DFT results

Calculations on a surface Pt atom (bonded to 9 Pt, and to C of the adsorbate; 1.0 Å below the adsorbate-free surface's top heavy atom) beside the adsorbed product of the step RuCp2 → C10H9Ru* + H* (RuCp2 dissociates at a C-H bond of a ring) on Pt(111) slab with a p(2×2) array of O adatoms in threefold fcc positions (¼ monolayer) (θ = 0.94 nm⁻²) with r²SCAN ΔSCF on r²SCAN+rVV10 geometries (remark: its lab check passed, but had no case like this; the program warned about the relaxation's electronic state; the product may have lower forms) yield a core-level Pt 4f7/2 binding energy (from the Fermi level, calibrated to one measured line) of 71.78 eV, a core-level Pt 4f7/2 binding-energy shift (relative to the substrate's own line) of 0.72 eV, an initial-state part of the Pt 4f7/2 shift (relative to the substrate's own line) of 0.26 eV and a final-state (screening) part of the Pt 4f7/2 shift (relative to the substrate's own line) of 0.46 eV.